CrTiSbO6 (P4_2nm), at 300 K by r2SCAN+U -> phonon frequency below which 50% of the heat is carried 89 1/cm, phonon frequency below which 90% of the heat is carried 241 1/cm
barium triselenide (P-42_1m), at 300 K by r2SCAN+rVV10 -> phonon frequency below which 50% of the heat is carried 37 1/cm, phonon frequency below which 90% of the heat is carried 84 1/cm
huntite-type neodymium iron borate, at 600 K by r2SCAN+U -> phonon frequency below which 50% of the heat is carried 102 1/cm, phonon frequency below which 90% of the heat is carried 289 1/cm
CsEuAsS3 (P2_1/c), at 300 K by r2SCAN+rVV10 -> phonon frequency below which 50% of the heat is carried 26 1/cm, phonon frequency below which 90% of the heat is carried 80 1/cm
NbNiIn (F-43m), at 300 K by DFT-r2SCAN -> phonon frequency below which 50% of the heat is carried 78 1/cm, phonon frequency below which 90% of the heat is carried 172 1/cm
D022 TiAl3 (I4/mmm), at 600 K by DFT-r2SCAN -> phonon frequency below which 50% of the heat is carried 205 1/cm, phonon frequency below which 90% of the heat is carried 293 1/cm
calcium selenate (Cmce), at 600 K by DFT-r2SCAN -> phonon frequency below which 50% of the heat is carried 60 1/cm, phonon frequency below which 90% of the heat is carried 190 1/cm
Ru2Si (Pnma), at 600 K by DFT-r2SCAN -> phonon frequency below which 50% of the heat is carried 79 1/cm, phonon frequency below which 90% of the heat is carried 186 1/cm